Computed values

VSi2 (space group P6222), free-standing 1.13 nm thick (10-10) film, 17 atomic layers, both faces Si-terminated and cut 0.64 Å above the next Si layer, 300 K, current along [1-210], by projection on atomic spheres; DFT-r2SCAN (remark: magnetic here, unlike the bulk, perhaps spuriously; functionals differ widely on its moments); fraction of the ballistic conductance carried by layer 1 from the top (Si) 3.5 %; fraction of the ballistic conductance carried by layer 2 from the top (Si) 0.9 %; fraction of the ballistic conductance carried by layer 3 from the top (V) 18.8 %; fraction of the ballistic conductance carried by layer 4 from the top (Si) 0.7 %; fraction of the ballistic conductance carried by layer 5 from the top (Si) 0.8 %; fraction of the ballistic conductance carried by layer 6 from the top (V) 10.6 %